Simulation summary

* a-SiO2 with chemisorbed Mo(NtBu)2(NMe2) (OH: 4.1 nm⁻², bound through O, formed from Mo(NtBu)2(NMe2)2 + O-H* with HNMe2 released), reaction Mo(NtBu)2(NMe2)* + H2 → MoH(NtBu)2* + HNMe2, supercell area 1.45 nm², p_gas = 10 Pa: transition-state theory on r²SCAN+rVV10 (remark: not checked against measurements; one patch of a glass that a learned potential made; the slab has a lower form) log10 of net reaction events per site per second at 150 °C, disregarding competing reactions -11.7, log10 of net reaction events per site per second at 250 °C, disregarding competing reactions -9.0, log10 of net reaction events per site per second at 350 °C, disregarding competing reactions -7.1, log10 of net reaction events per site per second at 450 °C, disregarding competing reactions -5.7